Task: estimate the r²SCAN + SOC result for Ca2 Sr1 Te3 (P-3m1, #164).
Answer: undoped carriers of each sign (900 K) 1.9e+15 per cm³

Task: estimate the r²SCAN + SOC result for Ba2 Cu3 P4 (Ibam, #72) (remark: The undoped crystal's own electrons and holes change the coefficient by 10 μV/K or more up to 10²¹ per cm³ at 300 K, up to 10²¹ at 600 K and up to 10²¹ at 900 K, and the second set's often at heavier doping and lower temperature too. Those values, of which some even have their sign reversed, hang on the overlap, and on giving electrons and holes the same relaxation time. r2SCAN can close a real gap. HSE06 gives these bands no gap).
Answer: undoped carriers of each sign (300 K) 1.5e+21 per cm³, undoped carriers of each sign (600 K) 1.6e+21 per cm³ and undoped carriers of each sign (900 K) 1.6e+21 per cm³

Task: estimate the HSE06 + SOC result for Ag1 Ba1 Se2 Te1 Y1 (Cmcm, #63).
Answer: undoped carriers of each sign (900 K) 5e+15 per cm³

Task: estimate the HSE06 + SOC result for Be1 Sb2 Sn1 (I-42d, #122).
Answer: undoped carriers of each sign (300 K) 4e+15 per cm³, undoped carriers of each sign (600 K) 5.3e+17 per cm³ and undoped carriers of each sign (900 K) 3.8e+18 per cm³

Task: estimate the HSE06 + SOC result for Hg2SeS (I-42d).
Answer: undoped carriers of each sign (300 K) 3.9e+17 per cm³, undoped carriers of each sign (600 K) 2e+18 per cm³ and undoped carriers of each sign (900 K) 5.6e+18 per cm³

Q: What does r²SCAN + SOC give for Ca2 Hf1 N4 Zr1 (P2/m, #10) (remark: The undoped crystal's own electrons and holes change the coefficient by 10 μV/K or more up to 10¹⁸ per cm³ at 900 K, and the second set's often at heavier doping and lower temperature too. Those values hang on the gap, and on giving electrons and holes the same relaxation time. r2SCAN usually makes a gap too narrow. HSE06 gives these bands a gap of 1.37 eV)?
A: The undoped carriers of each sign (600 K) is 1.9e+16 per cm³ and the undoped carriers of each sign (900 K) is 5.4e+17 per cm³.

Q: What does r²SCAN + SOC give for 1T-ZrSe2 (P-3m1, #164) (remark: The undoped crystal's own electrons and holes change the coefficient by 10 μV/K or more up to 10¹⁹ per cm³ at 600 K and up to 10¹⁹ at 900 K, and the second set's often at heavier doping and lower temperature too. Those values hang on the gap, and on giving electrons and holes the same relaxation time. r2SCAN usually makes a gap too narrow. HSE06 gives these bands a gap of 0.80 eV)?
A: The undoped carriers of each sign (300 K) is 2.5e+15 per cm³, the undoped carriers of each sign (600 K) is 9.4e+17 per cm³ and the undoped carriers of each sign (900 K) is 9.3e+18 per cm³.

Task: estimate the HSE06 + SOC result for Cu1 Ga1 Se4 Sn1 (I-4, #82).
Answer: undoped carriers of each sign (900 K) 1.1e+16 per cm³

Q: What does r²SCAN + SOC give for ordered Hg0.25Cd0.75Te (P-4m2, #115) (remark: The undoped crystal's own electrons and holes change the coefficient by 10 μV/K or more up to 10¹⁸ per cm³ at 600 K and up to 10¹⁹ at 900 K, and the second set's often at heavier doping and lower temperature too. Those values, of which some even have their sign reversed, hang on the gap, and on giving electrons and holes the same relaxation time. r2SCAN usually makes a gap too narrow. HSE06 gives these bands a gap of 0.84 eV)?
A: The undoped carriers of each sign (300 K) is 1.8e+14 per cm³, the undoped carriers of each sign (600 K) is 6.5e+16 per cm³ and the undoped carriers of each sign (900 K) is 6.5e+17 per cm³.

Q: What does HSE06 + SOC give for Ag1 S1 Sr1 Te2 Y1 (Cmcm, #63)?
A: The undoped carriers of each sign (900 K) is 9.2e+15 per cm³.

Task: estimate the r²SCAN + SOC result for Ag1 Ge1 O5 Sb1 (C2/c, #15) (remark: The undoped crystal's own electrons and holes change the coefficient by 10 μV/K or more up to 10¹⁸ per cm³ at 600 K and up to 10²⁰ at 900 K, and the second set's often at heavier doping and lower temperature too. Those values, of which some even have their sign reversed, hang on the gap, and on giving electrons and holes the same relaxation time. r2SCAN usually makes a gap too narrow. HSE06 gives these bands a gap of 2.05 eV; The holes are so heavy that they may hop rather than move in bands, which the calculation assumes).
Answer: undoped carriers of each sign (600 K) 4.9e+16 per cm³ and undoped carriers of each sign (900 K) 1.4e+18 per cm³

Task: estimate the r²SCAN + SOC result for Ca1 Cu1 Se1 Te2 Y1 (Cmcm, #63) (remark: The undoped crystal's own electrons and holes change the coefficient by 10 μV/K or more up to 10¹⁹ per cm³ at 900 K, and the second set's often at heavier doping and lower temperature too. Those values hang on the gap, and on giving electrons and holes the same relaxation time. r2SCAN usually makes a gap too narrow. HSE06 gives these bands a gap of 1.01 eV).
Answer: undoped carriers of each sign (600 K) 4.5e+16 per cm³ and undoped carriers of each sign (900 K) 8.6e+17 per cm³